Computed values

crystal  space group  system  functional  result
BiNbBr8  #12  under biaxial strain of -0.75% in the (001) plane  PBE+D3(BJ)  energy relative to the unstrained cell 0.451 meV/atom; mean in-plane stress, positive in tension -0.253 GPa
La2AlLuO6  #6  under biaxial strain of +1.6% in the (001) plane  PBE  energy relative to the unstrained cell 2.331 meV/atom; mean in-plane stress, positive in tension 1.001 GPa
Cr4GaAlC2  P-6m2  +1% biaxial strain in the (0001) plane  PET-MAD-S 1.6 (machine-learned potential)  energy relative to the unstrained cell 2.625 meV/atom; mean in-plane stress, positive in tension 3.545 GPa
Ge7Si  #156  -0.75% [11-20] uniaxial strain  PET-OMAD-S (machine-learned potential)  energy relative to the unstrained cell 0.466 meV/atom; uniaxial stress, positive in tension -0.872 GPa
Li2TaNbO6  #146  +0.8% [1-100] uniaxial strain  PET-OMAD-S (machine-learned potential)  energy relative to the unstrained cell 0.351 meV/atom; uniaxial stress, positive in tension 1.401 GPa
CoNiSi4  #166  under biaxial strain of +3% in the (10-10) plane  GFN1-xTB (tight binding)  energy relative to the unstrained cell 10.38 meV/atom; mean in-plane stress, positive in tension 3.525 GPa
cobalt ferrite  #227  -3% equibiaxial strain in (001), other strain components zero  PET-OMat-S (machine-learned potential)  energy relative to the unstrained cell 22.31 meV/atom; mean in-plane stress, positive in tension -11.00 GPa
yttrium orthoaluminate  #167  +1% equibiaxial strain in (0001), other strain components zero  MACE-MPA-0 (machine-learned potential)  energy relative to the unstrained cell 3.284 meV/atom; mean in-plane stress, positive in tension 4.973 GPa
Cs2ZrBr3I3  #160  under biaxial strain of +2% in the (0001) plane  MACE-MPA-0 (machine-learned potential)  energy relative to the unstrained cell 1.431 meV/atom; mean in-plane stress, positive in tension 0.234 GPa
WSiGe  #153  uniaxial [0001] strain of +1.5%, laterally clamped  MACE-MPA-0 (machine-learned potential)  energy relative to the unstrained cell 3.603 meV/atom; uniaxial stress, positive in tension 5.233 GPa
In4Al2P3Sb3  #8  +1.2% [100] uniaxial strain  r2SCAN  energy relative to the unstrained cell 0.953 meV/atom; uniaxial stress, positive in tension 0.921 GPa
Si2N2O  Cmc21  +1% uniaxial strain along [001]  PBEsol+D3  energy relative to the unstrained cell 0.945 meV/atom; uniaxial stress, positive in tension 2.940 GPa
Ga2InN3  R3  -0.8% uniaxial strain along [0001]  PET-OMat-S (machine-learned potential)  energy relative to the unstrained cell 0.704 meV/atom; uniaxial stress, positive in tension -2.095 GPa
cadmium metastannate  #155  under biaxial strain of +3% in the (11-20) plane  PBE+D3  energy relative to the unstrained cell 12.84 meV/atom; mean in-plane stress, positive in tension 4.855 GPa
BaCu2SnSe4  Ama2  -2% biaxial strain in the (001) plane  PBE  energy relative to the unstrained cell 5.371 meV/atom; mean in-plane stress, positive in tension -1.537 GPa
ScAuSi  P-6m2  -1.5% biaxial strain in the (0001) plane  PET-MAD-S 1.6 (machine-learned potential)  energy relative to the unstrained cell 6.427 meV/atom; mean in-plane stress, positive in tension -4.043 GPa
BaPbZr2O6  Pmm2  +1.5% biaxial strain in the (100) plane  PBE  energy relative to the unstrained cell 4.290 meV/atom; mean in-plane stress, positive in tension 3.190 GPa
beryllium carbide  #225  under biaxial strain of +0.8% in the (110) plane  PBEsol  energy relative to the unstrained cell 1.425 meV/atom; mean in-plane stress, positive in tension 4.255 GPa
CoNi3Si8  #12  -1% [010] uniaxial strain  GFN1-xTB (tight binding)  energy relative to the unstrained cell 0.132 meV/atom; uniaxial stress, positive in tension -0.313 GPa
In4P2AsSb  #115  under biaxial strain of -0.75% in the (001) plane  PW91  energy relative to the unstrained cell 0.944 meV/atom; mean in-plane stress, positive in tension -0.562 GPa
AlBN2  #115  -3.6% equibiaxial strain in (001), other strain components zero  LDA  energy relative to the unstrained cell 44.05 meV/atom; mean in-plane stress, positive in tension -26.51 GPa
orthorhombic tridymite (silicon dioxide)  #20  under biaxial strain of +0.75% in the (001) plane  PBEsol  energy relative to the unstrained cell 0.144 meV/atom; mean in-plane stress, positive in tension 0.472 GPa
V2Se8I  #97  -1.5% [110] uniaxial strain  PET-MAD-S 1.6 (machine-learned potential)  energy relative to the unstrained cell 0.507 meV/atom; uniaxial stress, positive in tension -0.403 GPa
zabuyelite (Li2CO3)  C2/c  -2.25% biaxial strain in the (100) plane  PBE+D4  energy relative to the unstrained cell 3.248 meV/atom; mean in-plane stress, positive in tension -2.339 GPa